First-principles data

[r²SCAN+rVV10] α-cristobalite SiO2(101) with 4.9 single silanols per nm², etch step (*O)3Si(CH3) + HCl(g) → (*O)2SiCl(CH3) + *OH (HCl breaking the Si-O back bond), 1.63 nm² cell: Si-Cl distance at the transition state (a bond that the reaction forms) = 2.70 Å, O-H distance at the transition state (a bond that the reaction forms) = 0.99 Å, chlorine–hydrogen separation in the transition state for the bond that breaks = 2.10 angstrom, silicon–oxygen separation in the transition state for the bond that breaks = 1.90 angstrom
[r²SCAN+rVV10] chlorine-passivated silicon (110) surface, reaction SiH3(g) + Cl* → SiH3Cl(g) (abstraction by a radical) at a surface Si atom, 1.25 nm² cell (remark: includes the strain of a crowded layer): d(Si–Cl) at the TS (bond formed) = 2.81 angstrom, transition-state interatomic distance of the Si–Cl bond broken in the reaction = 2.14 angstrom, lower bound on the magnitude of the imaginary frequency at the transition state = 139 cm⁻¹